DFT results

According to PBEsol ΔSCF on r2SCAN+rVV10 geometries, a surface Co atom (bonded to 9 Co, and to Ti of the adsorbate; 0.2 Å below the adsorbate-free surface's top heavy atom) beside intact adsorbed TiCl4 on uncovered (0001) face of cobalt (coverage 1.19 × 10¹⁴ cm⁻²) (remark: its lab check passed, but had no case like this; its calibration, in a metal, may not carry over; about the mean of a spin-split line) has a core-level Co 2p3/2 binding energy (from the Fermi level, calibrated to one measured line) of 778.50 eV.